Simulation summary

## AgKCsSb in Ama2, (110) surface plane, 10.2 Å film
HISS results
computed band gap: 1.11 eV

## BeSr3N2O in P4/mmm, (110) surface plane, 13.2 Å film
DFT-HSE06 results
computed band gap: 1.78 eV

## TiWC2 in P31m, (10-10) surface plane, 14.8 Å film
DFT (LDA) results
computed band gap: 0.00 eV

## SnAuLa in P6_3mc, (11-20) surface plane, 4.8 Å film
DFT-HSE06 results
computed band gap: 0.28 eV

## TaTi3 in Imm2, (100) surface plane, 4.2 Å film
DFT-HSE06 results
computed band gap: 0.00 eV
expt.: bulk TaTi3 (phase not stated): band gap 0 eV (a metal, no gap)

## Ni5Ir4 in I4/mmm, (110) surface plane, 5.5 Å film
HSE03 results
computed band gap: 0.00 eV

## MnOF2 in P2_1/c, (010) surface plane, 12.3 Å film
DFT-HSE06 results
computed band gap: 1.18 eV

## CuHfSi2 in P4/nmm, (100) surface plane, 3.7 Å film
DFT-r2SCAN results
computed band gap: 0.00 eV